Computed values

Neutral gallium on the tellurium site (Ga_Te) in ordered GaTe0.5Se0.5 (space group P-6m2, No. 187) (32-atom cell) was studied in PBE+D3(BJ), where its mean outward shift of the defect site's first shell of neighbours equals 0.059 Å and its largest shift of a host atom equals 0.100 Å.
Cd substituting for Ga in In3GaN4 (space group Cm) (under +1.2% of biaxial strain in the (001) plane ({10-11} on the underlying hexagonal axes), 1 in 4) was studied in DFT (PBE), where its lattice constant a equals 12.92 Å, its lattice constant b equals 3.526 Å, its lattice constant c equals 6.066 Å, its mean distance from the doped site to its 4 nearest neighbours equals 2.255 Å and its change in volume per atom equals 1.056 %.